Calculated properties

α-cristobalite SiO2 cut along the (101) plane and hydroxylated to 4.9 Q³ Si–OH groups per nm², etch step (*NH)Si(CH3)3 + HF(g) → *NH2 + SiF(CH3)3(g) (HF breaking the last Si-N back bond), 1.63 nm² cell / rev-vdW-DF2//r2SCAN+rVV10 (remark: not checked against measurements; a proton is already shared or passed in the adsorbed state) / reactant adsorption energy (negative if bound): -0.83 eV